BaCu in P63/mmc, No. 194, palladium at the copper position (PdCu) (site 2 of 2), 6.25% Pd
functional: DFT-r2SCAN
remark: doubtful: the average over energy may be far from the value at the Fermi level itself, and can even change the other way
density of states within about 0.4 eV of the Fermi energy: 0.764 states/eV per atom